Simulation summary

We ran r2SCAN+rVV10 with HSE06 band edges on an Au interstitial defect (Au$_{\mathrm{i}}$) in ordered InAs$_{0.25}$P$_{0.75}$ [#215] (an ordered alloy) (remark: a lower state may be missing) and found that its highest stable defect charge state is 1 e and its minimum stable charge q$_{min}$ is 0.00 e.
When the reaction NH$_3$* + I* → NH$_2$* + HI* on the Mo(111) surface is calculated with harmonic transition-state theory on optB88-vdW//rev-vdW-DF2 (remark: the same calculation in rev-vdW-DF2 missed its lab check on barriers; the barrier may be too low, as DFT didn't follow the whole path; the saddle is mainly another motion than the bond's breaking), the log10(k$_f$/s⁻¹) at 200 °C, per site at unit coverages is -9.5, the log10(k$_f$/s⁻¹) at 300 °C, per site at unit coverages is -5.5, the log10(k$_f$/s⁻¹) at 400 °C, per site at unit coverages is -2.7 and the lg(k$_{rev}$/s⁻¹) at 300 °C, site-normalised, unit coverages is 9.3.
We ran transition-state theory on HSE06-D3(BJ)//r2SCAN+rVV10 on the reaction O-Fe(C5H5)* + H2O → O-Fe(OH)* + CpH (co-reactant's ligand exchange; following O-H* + FeCp2 → O-Fe(C5H5)* + CpH; the grafted Fe is bonded to one O and one OH of the surface) on α-cristobalite SiO2(101) with 4.9 single silanols per nm² (1.63 nm² cell) (remark: r2SCAN+rVV10 missed its lab check on barriers; the products lie above the transition state) and found that its log10 of the reaction rate per free site in s⁻¹ from the gas at 1 Torr and 100 °C is 5.0, its log10 of the reaction rate per free site in s⁻¹ from the gas at 1 Torr and 200 °C is 4.4, its log10 of the reaction rate per free site in s⁻¹ from the gas at 1 Torr and 300 °C is 4.0, its log10 of the reaction rate per free site in s⁻¹ from the gas at 1 Torr and 400 °C is 3.7, its log10 of the rate coefficient in s⁻¹ for the barrier crossing out of an intermediate at 100 °C is 3.8 and its log10 of the rate coefficient in s⁻¹ for the barrier crossing out of an intermediate at 200 °C is 5.6.
When a Mg atom (in C5H5Mg; bonded to 5 C, and to 2 Cl of the surface) of reacted MgCp2 (turned into C10H10ClMg (with Cl from the slab, on Cl and Si)) on (100)-oriented Si$_{0.5}$Ge$_{0.5}$ in the 2×1 dimer reconstruction with one chemisorbed Cl at every dimer atom (coverage 0.82 per nm²) is calculated with PBEsol ΔSCF on r2SCAN+rVV10 geometries (remark: not checked against measurements; one random arrangement of the alloy; other products may be lower), the Mg 2p3/2 CLS relative to Mg with 10 C neighbors in gaseous Mg(C5H5)2 is -0.50 eV.
When an H atom (of a hydroxyl; nearest O at 0.965 and 2.56 Å; its O has In at 2.21 Å (which has 6 O), In at 2.22 Å (6 O), Ga at 2.23 Å (5 O)) at interstitial H (charge +1; as a hydroxyl; nearest metals Ga at 2.6 Å, In at 2.7 Å, In at 2.7 Å, Ga at 3.0 Å and Zn at 3.4 Å) in InGaZnO$_4$ in the amorphous state is calculated with HSE06 on r2SCAN geometries (remark: such values missed their lab check, which had only other elements; a learned potential made the glass; includes a lasting rearrangement of the glass), the ²H quadrupole coupling constant C_Q is 0.308 MHz and the electric-field-gradient (EFG) asymmetry η is 0.03.
When the reaction O-Mg(C5H5)* + H2O → O-Mg(OH)* + CpH (co-reactant's ligand exchange; following O-H* + MgCp2 → O-Mg(C5H5)* + CpH; the grafted Mg is bonded to two O and one OH of the surface) on hydroxylated monoclinic-phase HfO$_2$($\bar{1}$11) at 2.3 terminal plus 2.3 bridging OH per nm² (1.31 nm² cell) is calculated with rev-vdW-DF2//r2SCAN+rVV10 (remark: r2SCAN+rVV10 missed its lab check on barriers; a higher saddle may lie on the way; the barrier may be largely the molecule's release from another site; the saddle covers only a later part of the step), the energy barrier relative to the adsorbed reactants is 0.66 eV, the transition state energy E$_{TS}$ referenced to the non-interacting reactants is -0.61 eV and the overall activation energy (maximum energy increase from any state to any later state, including desorption) is 1.09 eV.
We ran harmonic transition-state theory on optB88-vdW//rev-vdW-DF2 on the reaction Ni(iPr-dad)2* → Ni(CH3CH(CH3)NCHCHNC(CH3)CH3)(iPr-dad)* + H* on Al/Ni-terminated NiAl(110) precovered with 4.9 C2H5 per nm² (1.64 nm² cell, iPr-dad: 1,4-diisopropyl-1,4-diazabutadiene) (remark: the same calculation in rev-vdW-DF2 missed its lab check on clean surfaces' barriers; the barrier may be too high, as the path starts above the reactants' lowest state; may be too fast, as any rise to the separated fragments isn't counted) and found that its log10 of the forward rate constant in s⁻¹ at 200 °C is -2.2, its log10 of the forward rate constant in s⁻¹ at 300 °C is 0.4, its log10 of the forward rate constant in s⁻¹ at 400 °C is 2.3 and its common logarithm of the reaction probability per surface collision from the gas phase at 300 °C, layer blocking not included is -9.4.
We ran PBEsol ΔSCF on r2SCAN geometries on a Si–B defect pair (SiHf–BSi) in zircon-type HfSiO$_4$ (charge -1, atom: O with 1 B at 1.45 Å and 2 Hf at 2.11 to 2.19 Å, 1.4 Å from the defect) (remark: such values missed their lab check) and found that its O 1s core-level shift relative to the perfect crystal is -0.69 eV.
When substitutional carbon (C_O) near the interface in an amorphous Al$_2$O$_3$-on-InGa$_3$Zn$_2$O$_8$ stack, both layers amorphous (1.8 Å into the amorphous InGa3Zn2O8 from interface 1) is calculated with DFT-HSE06 (remark: one site in one model; one charge is only metastable; the glass itself may hold the carrier; includes a wider rearrangement of the stack; an unsure charge correction; this method missed its lab check), the E(+4/+2) − E$_V$, with E$_V$ of amorphous InGa$_3$Zn$_2$O$_8$ is 2.87 eV.
We ran G0W0@ωB97X-D3(BJ)//ωB97X-D3(BJ) on gaseous Pt(CO)3(NMe3) (name: tricarbonyl(trimethylamine)platinum) (remark: not checked against measurements) and found that its E$_B$ of occupied level 13 (numbered from the HOMO, degenerate levels grouped) is 18.7 eV, its E$_B$ of occupied level 14 (numbered from the HOMO, degenerate levels grouped) is 19.0 eV, its E$_B$ of occupied level 15 (numbered from the HOMO, degenerate levels grouped) is 20.4 eV, its E$_B$ of occupied level 16 (numbered from the HOMO, degenerate levels grouped) is 23.5 eV, its E$_B$ of occupied level 17 (numbered from the HOMO, degenerate levels grouped) is 29.2 eV and its E$_B$ of occupied level 18 (numbered from the HOMO, degenerate levels grouped) is 34.5 eV.
When N on O's site in rutile GeO2 [P42/mnm] (net spin 1 μB at charge +4 and 0 μB at charge +3, in a metastable form at charge +3) is calculated with DFT-r2SCAN (remark: it has rearranged away from the named sites; the same atoms are lower as another defect; one charge is never the lowest (negative U); one charge would lose its carrier to a band; from an extrapolated curve; such barriers missed their lab check, and real ones can be far lower), the classical barrier for electron capture at charge state +4 (configuration-coordinate diagram) is 0.18 eV, the ΔE$_b$ for e⁻ capture (Marcus), initial charge state +4 is 0.26 eV and the activation barrier for capture of a hole at charge +3, Marcus model is 0.57 eV.
When the reaction SiH3CH3* → SiH2CH3* + H* on Ru/Si-terminated CsCl-type RuSi(110) precovered with 6.2 CO per nm² (0.97 nm² cell) is calculated with RPBE//rev-vdW-DF2 (remark: not checked against measurements; it may split as it lands), the energy of reaction with all species adsorbed separately is -0.23 eV.
We ran dielectric-dependent r2SCAN hybrid on r2SCAN geometries on Mg on Al's site at the Al core of the 30° Shockley partial in AlP [F-43m] (Burgers vector 1/6⟨112⟩, line along ⟨110⟩, glide plane (111), core structure: glide set, with its core atoms paired along the line, one defect per 15.5 Å of line) (remark: the same calculation in r2SCAN missed its lab check in Si; includes the potential of a charged line, which depends on the cell) and found that its binding energy to the dislocation, positive if they attract, Fermi level 55% of the way up the gap, charge +1 at the core and -1 in the bulk is 1.02 eV.
When vacancy-mediated Sc diffusion in Co1 Si2 [#225] (starting from Sc on Co's site and a vacancy of Co, whose lowest pair has Sc moved to Si's site) is calculated with optB86b-vdW on r2SCAN geometries (remark: the same calculation in r2SCAN missed its lab check), the activation energy for diffusion with a frozen-in vacancy concentration is 0.73 eV.
When the reaction Si-N + CH3OH → Si-OCH3 + H-N of one molecule with one Si-N bond in amorphous Si2N2O (at one 1.72 Å bond picked for a low transition state, with the attacked Si bonded to 1 O and 3 N, and the leaving N to 3 Si at angles of 87° and 122° to the bond) is calculated with PBE0-D3(BJ) on r2SCAN+rVV10 geometries (remark: a learned potential made the glass), the theoretical supercell bandgap at the Γ point prior to insertion of the molecule is 4.96 eV and the theoretical reactant-state energy gap of the cell at the Gamma point (molecule alongside) is 5.04 eV.
When one impact of a neutral 50 eV Ar atom on adsorbate-free Ru(0001) (incident along the normal, on a line that passes 0.77 Å from Ru at the top and 1.30 Å from Ru 2.0 Å below the top, slab at 0 K, depths below the host's highest atom, negative above it) is calculated with r2SCAN molecular dynamics (remark: one trajectory, not a mean), the ΔE$_{pot}$(t = 24.4 fs) is 19.71 eV, the ΔE$_{pot}$(t = 31.5 fs) is 18.19 eV, the ΔE$_{pot}$(t = 48.6 fs) is 13.56 eV, the ΔE$_{pot}$(t = 63.4 fs) is 17.81 eV, the ΔE$_{pot}$(t = 70.6 fs) is 17.76 eV and the ΔE$_{pot}$(t = 85 fs) is 18.65 eV.
When N1 Ta1 [#225] is calculated with DFT-r2SCAN (remark: not checked against measurements), the bulk ballistic G/A along [001] (T = 300 K) is 1.49 ×10¹⁵ S/m².
When gaseous Mo(iPrCp)2H (name: hydridobis(isopropylcyclopentadienyl)molybdenum) is calculated with binary-encounter-Bethe (BEB) theory on G0W0 levels//ωB97X-D3(BJ) (remark: not checked against measurements), the maximum total EI cross section is 50.5 Å² and the electron kinetic energy at the ionisation cross-section peak (E$_{peak}$) is 69 eV.
When a vacancy–N defect pair (V$_{\mathrm{Al}}$–N$_{\mathrm{i}}$) in Al1 Cu1 [#12] (vacancy on the 4i Al site whose nearest neighbor is Cu at 2.50 Å, cell with β = 125°) is calculated with r2SCAN + defect scattering theory (remark: not checked against measurements; only metastable, as the same atoms are lower as a pair), the direction-averaged residual resistivity per atomic percent in the dilute limit is 29.9 μΩ cm per at.%, the a-axis residual resistivity per atomic percent in the dilute limit is 37.4 μΩ cm per at.%, the specific residual resistivity along the b axis (dilute limit) is 26.4 μΩ cm per at.% and the specific residual resistivity along the c axis (dilute limit) is 25.0 μΩ cm per at.%.
When InGaZnO$_4$ in the R3m structure with 11.1% V occupancy of the Zn positions (dopant density 1.4×10²¹ cm⁻³) (crystal with Ga and Zn in separate layers, periodic array of neutral dopants, at the undoped r2SCAN lattice, no spin-orbit coupling) is calculated with LAK on r2SCAN geometries (remark: the same calculation in HSE06 missed its lab check), the c-axis optical effective mass of the undoped host at the same electron density in the rigid-band approximation is 0.518 m0 and the in-plane (⊥ c) electron optical mass for the rigid-band host at equal carrier concentration is 0.444 m0.
We ran DFT-HSE06 on a Si–C defect pair (SiN–CN) in beta-Si$_3$N$_4$ (in its lowest form at each charge) (remark: not checked against measurements) and found that its lowest principal value of the force dipole tensor at defect charge q = 0 (positive when it dilates the crystal) is 8.3 eV, its intermediate principal elastic dipole component, charge 0 (sign convention: positive = expansive) is 38.9 eV and its elastic dipole tensor, max. principal value (q = 0, > 0 for expansion) is 38.9 eV.
We ran HSE06 on r2SCAN geometries on a Zn atom (bonded to 4 O at 1.89 to 2.14 Å) in In-Ga-Zn oxide (amorphous, 3:2:1 metal atomic ratio) (defect-free, quenched sample 3) (remark: such values missed their lab check; a learned potential made the glass) and found that its ⁶⁷Zn quadrupolar coupling constant C_Q is 27.7 MHz.
When polar orthorhombic (Pca21) HfO2 with Sr on 6.25% of the cation sites and compensating vacancies on 3.12% of the O sites ((111) film at -2% biaxial strain, one quasi-random Hf30Sr2O62 cell, uniform polarization reversal with the polar and spacer layers swapping roles) is calculated with HSE06 on r2SCAN+rVV10 geometries (remark: not checked against measurements), the polarization reversal barrier is 69.8 meV per formula unit.
We ran r2SCAN+rVV10//rev-vdW-DF2 on Pt(CH$_2$CHCH$_2$)(CH$_2$CHCH) on Pt(111) (remark: the same calculation in rev-vdW-DF2 missed its lab check) and found that its ΔE$_f$ (vs. Pt(s), CH$_4$(g), H$_2$(g)) is 4.97 eV.
When heavily titanium-doped GaN (P63mc, 2.78% of the gallium replaced, 1.2×10²¹ dopant atoms/cm³) (periodic array of neutral dopants, at the undoped r2SCAN lattice, site symmetry m) is calculated with DFT-r2SCAN (remark: not checked against measurements; another form is close in energy, and other methods may prefer it), the mean bond distance between the titanium atom and its first neighbours is 1.997 Å, the shortest nearest-neighbour bond length at the titanium atom is 1.972 Å, the longest bond length around Ti is 2.029 Å, the Ti displacement from the substitutional site is 0.06 Å, the magnetic moment per impurity atom is 0.90 μB and the average nearest-neighbor distance of the replaced atom in the undoped crystal is 1.948 Å.
When the aqueous-phase reaction of [Sn(NO$_3$)(H$_2$O)$_3$]⁺ with NO$_3$⁻ giving [Sn(NO$_3$)$_2$(H$_2$O)$_2$] + H$_2$O (ligand, in any protonation state: nitrate) is calculated with ωB97M-V/SMD//B3LYP-D4 with 12 explicit outer waters (remark: this method missed its lab check; the method's mean absolute error on like measurements is 2.5 log units), the log₁₀ K$_{bind}$ (25 °C) is -3.5 and the standard-state reaction Gibbs free energy (25 °C) is 20.2 kJ/mol.
When the reaction MoH2Cp2* → MoH2(Cp)* + (Cp)* on Si-terminated tetragonal MoSi2(112) precovered with 4.8 CH3 per nm² (1.65 nm² cell) is calculated with harmonic transition-state theory on rev-vdW-DF2 (remark: this method missed its lab check on clean surfaces' barriers; the surface itself rearranges; the layer rearranges into a higher form than its reference, and a lower one may exist; DFT didn't follow the whole path; may be too fast, as any rise to the separated fragments isn't counted), the log10 of the forward rate constant in s⁻¹ at 200 °C is -16.3, the log10 of the forward rate constant in s⁻¹ at 300 °C is -11.2, the log10 of the forward rate constant in s⁻¹ at 400 °C is -7.6 and the common logarithm of the reaction probability per surface collision from the gas phase at 300 °C, layer blocking not included is -25.0.
When the reaction (O)2Al(OiPr)* + H2O → (O)2Al(OH)* + iPrOH (co-reactant's ligand exchange; following O-H* + AlMe2(OiPr) → O-AlMe(OiPr)* + CH4 and then O-H* + O-AlMe(OiPr)* → (O)2Al(OiPr)* + CH4; the grafted Al is bonded to two O and one OH of the surface) on hydroxyl-terminated α-Al$_2$O$_3$(0001), 15.3 bridging OH per nm² (1.37 nm² cell) is calculated with transition-state theory on rev-vdW-DF2//r2SCAN+rVV10 (remark: r2SCAN+rVV10 missed its lab check on barriers; the products lie above the transition state), the log10 of the reaction rate per free site in s⁻¹ from the gas at 1 Torr and 100 °C is 1.1, the log10 of the reaction rate per free site in s⁻¹ from the gas at 1 Torr and 200 °C is 1.2, the log10 of the reaction rate per free site in s⁻¹ from the gas at 1 Torr and 300 °C is 1.3, the log10 of the reaction rate per free site in s⁻¹ from the gas at 1 Torr and 400 °C is 1.4, the log10(k/s⁻¹) from the adsorbed state at 100 °C is 3.4 and the log10(k/s⁻¹) from the adsorbed state at 200 °C is 5.3.
When diamond-cubic Si (Fd-3m) with 3.12% of its atoms replaced by Be (1.5×10²¹ cm⁻³) (periodic array of neutral dopants, at the undoped r2SCAN lattice, no spin-orbit coupling) is calculated with LAK on r2SCAN geometries (remark: not checked against measurements), the p/N$_A$ is 2.
We ran DFT-HSE06 on a Mg–Ge defect pair (MgAl–GeAl) in w-AlN (charge +1, spin 1/2, about Cs symmetry, nucleus: N with 4 Al at 1.89 to 1.90 Å, 2.9 Å from the atom with the most spin, mean of 2 alike) and found that its ¹⁴N A-tensor eigenvalue of smallest magnitude is -0.84 MHz, its ¹⁴N A-tensor eigenvalue of intermediate magnitude is -0.87 MHz, its principal ¹⁴N hyperfine coupling constant of largest magnitude is 9.09 MHz and its core spin-polarisation contribution to the ¹⁴N Fermi contact term is -3.20 MHz.
When an added Zr atom in a-Ta$_4$N (relaxed from the largest voids, mean over sites) is calculated with PBEsol on r2SCAN geometries (remark: not checked against measurements; a learned potential made the glass), the dissolution energy relative to bulk Zr is 0.21 eV.
When In1 Lu2 Ni2 [#65] (with the a axis shorter than b) is calculated with DFT-r2SCAN (remark: not checked against measurements), the PDOS_Lu-s(E$_F$)/ΣPDOS(E$_F$) is 5 %, the Lu p-state weight in the summed PDOS at E$_F$ is 2 %, the percentage Lu d character of the projected density of states at the Fermi level is 35 %, the PDOS_Ni-s(E$_F$)/ΣPDOS(E$_F$) is 3 %, the Ni p-state weight in the summed PDOS at E$_F$ is 3 % and the percentage Ni d character of the projected density of states at the Fermi level is 32 %.